Simulation summary

formula, space group, system, functional, remark, result
Bi3In4S10, "P-1, No. 2", "F_S defect, 2i site at (0.38, 0.46, 0.67), under the growth conditions most favorable for the defect", r2SCAN with HSE06 band edges, further charges may be stable, defect formation energy at the valence band maximum (q = +1) -0.60 eV; defect formation energy at the valence band maximum (q = -1) 2.35 eV
Sr2ScGaO5, "Ima2, No. 46", "Eu_Sr defect, growth conditions most conducive to defect formation", r2SCAN with HSE06 band edges, -, defect formation energy at the valence band maximum (q = +1) -2.35 eV; defect formation energy at the valence band maximum (q = 0) 0.18 eV; defect formation energy at the valence band maximum (q = -1) 5.08 eV